Calculated properties

Crystal & Case & Functional & Remark & Result \\
\hline
tetragonal SrTiO$_{3}$(001) with TiO$_{2}$ termination, initially bare, after uptake of 7.4 HF/nm² & in-plane supercell area: 1.21 nm2 & r2SCAN+rVV10 & a rebuilt layer, which a real surface needn't reach; from a provisional projection & mean ICOHP of the intact back bonds to O before the modification (surface Ti bonded to 2 F of the added atoms) -4.86 eV; mean ICOHP of the intact back bonds to O after the modification (surface Ti bonded to 2 F of the added atoms) -4.78 eV \\
initially clean anatase TiO$_{2}$(001) after substitution of 3.1 O atoms per nm², each by 2 Cl & in-plane supercell area: 1.28 nm2 & r2SCAN+rVV10 & a rebuilt layer, which a real surface needn't reach; from a provisional projection; the starting surface has a lower form & mean ICOHP of the intact back bonds to O before the modification (surface Ti bonded to 1 Cl of the added atoms) -4.59 eV; mean ICOHP of the intact back bonds to O after the modification (surface Ti bonded to 1 Cl of the added atoms) -4.67 eV \\